Calculated properties

Crystal  Theory  Remark  Result
NiSi(100)/Si(111) interface  HSE06  an idealized interface; the same calculation in r2SCAN failed its lab check  electron barrier 0.46 eV; hole barrier 0.69 eV
a-Hf₀.₇Ta₀.₃O₂.₁₅/4H-SiC interface  r2SCAN with hybrid band edges  a learned potential made the glass; this method failed a lab check: barrier for electrons  electron barrier 0.557 eV
VAu2 on AlGaAs2(110)  r2SCAN with HSE06 band edges  this method failed its lab check  electron barrier 1.01 eV; hole barrier 0.73 eV
a-Hf₀.₇Nd₀.₃O₁.₃₅N₀.₃₄/4H-SiC interface  r2SCAN with hybrid band edges  a learned potential made the glass; this method failed a lab check: barrier for electrons; 4f levels left out  electron barrier 0.196 eV